When an interstitial Mo atom in α-gallium nitride (charge +1, spin 1/2, about C3v symmetry, nucleus: Ga with 4 N at 1.92 to 2.00 Å and 1 Mo at 2.69 Å, 2.69 Å from the atom with the most spin, mean of 3 alike) is calculated with HSE06 hybrid DFT (remark: the isotropic part lacks core polarization), the smallest-magnitude principal value of the ⁶⁹Ga hyperfine tensor is -0.10 MHz, the gallium-69 hyperfine parameter along the principal axis of second-strongest coupling is -0.98 MHz and the gallium-69 hyperfine parameter along the principal axis of strongest coupling is -2.60 MHz.
When Mg-W co-doped m-Hf0.5Zr0.5O2 (P21/c), 3.12 cat% Mg and 3.12 cat% W (stress-free, one quasi-random Hf15Zr15MgWO64 cell) is calculated with HSE06 on r2SCAN+rVV10 geometries (remark: not checked against measurements), the offset of the highest occupied level from that of the polar Pca2_1 phase, aligned at the anions is 0.00 eV and the anion-aligned conduction band edge, with the polar Pca21 phase's conduction band edge as zero is -0.13 eV.
When vacancy-mediated Zn diffusion in dinickel silicide (Ni2Si) (Pnma) (on Ni's site, paired with a vacancy of Ni, axes b < a < c) is calculated with RPBE on r2SCAN geometries (remark: not checked against measurements; activation energies built on it missed their lab check), the E_m along [010] is 1.01 eV, the upper bound on the 3D migration barrier is 1.25 eV and the energy of the highest solute–vacancy exchange transition state above the lowest-energy solute–vacancy pair is 1.00 eV.
We ran HSE06 hybrid DFT on a Si vacancy with added H near the interface of Si4O5N2 on Si(001) (3.4 Å into the Si from interface 1) (remark: one site in one model; a nearby site is lower; a lower state of another sort isn't counted; not checked against measurements) and found that its binding energy with respect to atomic H (positive = exothermic binding), q = +1 → +1 is 3.30 eV, its binding energy with respect to atomic H (positive = exothermic binding), q = -1 → -1 is 3.28 eV, its binding energy with respect to atomic H (positive = exothermic binding), q = -2 → -2 is 3.09 eV, its binding energy relative to an isolated H atom with the Fermi level at the Si valence band maximum (positive = bound) is 3.30 eV and its E_bind (isolated H atom reference, E_F = E_CBM(Si), > 0 if bound) is 3.28 eV.
When the reaction Si-N + CH3OH → Si-OCH3 + H-N of one molecule with one Si-N bond in Si2N2O in non-crystalline form (at one 1.73 Å bond picked for a low transition state, with the attacked Si bonded to 1 O and 3 N, and the leaving N to 3 Si at angles of 93° and 156° to the bond) is calculated with r2SCAN+rVV10 (remark: barely checked against measurements; a learned potential made the glass; other bonds change too; probably about 0.2 eV too low, to judge by coupled cluster on molecules; includes the molecule's move from another atom, where it may react more easily; the attacked bond doesn't fully break; a higher saddle may lie on the way), the activation energy E_a from the lowest-energy pre-reaction state at the bond is 1.03 eV.
We ran r2SCAN+rVV10//rev-vdW-DF2 on AlCl3 adsorbed on Al-terminated RuAl(100) precovered with 2.5 Me-amd per nm² (1.61 nm² cell, Me-amd: N,N'-dimethylacetamidinate) (remark: the same calculation in rev-vdW-DF2 missed its lab check on clean surfaces; the layer rearranges into a higher form than its reference, and a lower one may exist; the clean surface's cell may differ in width) and found that its shift in adsorption energy vs. the clean surface (positive if weaker) is 0.07 eV.
When P-4m2 InAlP2 doped with 3.4×10^20 cm^-3 O on P sites (1.56% substitution) (ordered alloy, periodic array of neutral dopants, at the undoped r2SCAN lattice, no spin-orbit coupling) is calculated with TASK on r2SCAN geometries (remark: not checked against measurements; the band edge that is followed isn't the host's outermost in this method), the computed E_g (undoped host) is 2.574 eV.
We ran rev-vdW-DF2 on the reaction HMe-amd* → Me-amd* + H* on Co/Si-terminated CoSi2(110) (HMe-amd: N,N'-dimethylacetamidine, Me-amd: N,N'-dimethylacetamidinate) and found that its transition-state N–H bond length for the bond being broken is 1.33 Å, its magnitude of the imaginary frequency at the transition state in the rigid-slab approximation is 1045 1/cm, its net Bader charge of the adsorbate at the transition state is -0.45 e and its ZPE correction to the forward barrier is -0.15 eV.
We ran rev-vdW-DF2 on Al(CH3)2 adsorbed on Al-terminated Al3Ta(110) precovered with 17.9 Ta per nm² (1.4 nm² cell) and found that its q_Bader(ads) is -0.49 e, its work function shift upon adsorption is -0.38 eV and its ω_max of the adsorbate (harmonic) is 2928 1/cm.
When Ga_Si near the SiO2/Al0.25Ga0.75N heterointerface on the polar faces (2.0 Å into the amorphous SiO2 from interface 2, the N face, (000-1), of Al0.25Ga0.75N against SiO2, at a site bonded to 1 N + 3 O) is calculated with TASK (remark: one site in one model; the same calculation in HSE06 missed its lab check), the trap energy E_T − E_V for the 0/-1 transition, with respect to the Al0.25Ga0.75N valence band is 0.79 eV.
When As interstitial migration in α-quartz germanium dioxide (path: the lowest for long-range travel, charge -1) is calculated with DFT (PBEsol) (remark: a rival form or path lies close; not checked against measurements), the lowest principal value of the elastic dipole difference, saddle point minus orientation-averaged ground state (positive = expansive) is -3.8 eV, the ΔP_2 (ΔP_1 ≤ ΔP_2 ≤ ΔP_3), principal values of the saddle-point elastic dipole minus the orientation-averaged ground-state dipole, positive = expansive is -0.9 eV and the ΔP_max, largest principal elastic dipole of the transition state after subtracting the orientation-averaged ground-state dipole (positive for dilatation of the crystal) is 8.3 eV.
We ran DD-r2SCAN on N at the O position in hafnon (hafnium silicate) (net spin 0 μB at charge +5 and 1 μB at charge +4, in a metastable form at charge +4) (remark: it has rearranged away from the named sites; the same atoms are lower as another defect; an unsure charge correction) and found that its ΔQ in the one-dimensional configuration coordinate diagram (+5/+4) is 10.17 amu^½ Å and its maximum atomic displacement between charge states +5 and +4 is 1.31 Å.
We ran r2SCAN with HSE06 band edges on an interstitial C atom in MgZnO2 (Pmc2_1) (an ordered alloy) (remark: a lower state may be missing; a charge may not be stable; the host's gap may be too narrow) and found that its trap level E_t − E_v (2+/1+) is 2.34 eV and its trap depth E_c − E_t (2+/1+) is 1.52 eV.
When antiparallel bilayer MgBr2 with AbC AcB stacking (sites lettered from the bottom, anions in capitals) is calculated with r2SCAN+rVV10, the spacing of the atomic planes bounding the van der Waals gap is 3.302 Å, the rigid-layer shear mode frequency is 14.3 1/cm and the wavenumber of the rigid-layer breathing mode is 30.6 1/cm.
When a loss peak (mostly the symmetric C-H stretch of CH3 bonded to Sn) in the infrared difference spectrum (after less before, reacting groups only, field normal to the surface, 20 cm-1 line width) of the step O-SnMe3* + H2O → O-SnMe2(OH)* + CH4 (earlier: SnMe4 binds at O-H and loses Me as CH4) on amorphous InGaZnO4 with 6.9 OH per nm² (1.2 nm² cell) is calculated with r2SCAN+rVV10 (remark: not checked against measurements; one small patch, and a learned potential made the glass; the product may have lower forms), the I_IR lost per cell (one line of equal height) is 5.6 km/mol.
We ran DFT (PBEsol) on the NiAl grain boundary (CsCl prototype, asymmetric tilt, rotation axis [110], rotation angle 12.7°, GB planes (-6 6 7)/(-7 7 5)) (remark: not checked against measurements) and found that its specific grain boundary energy is 1.09 J/m².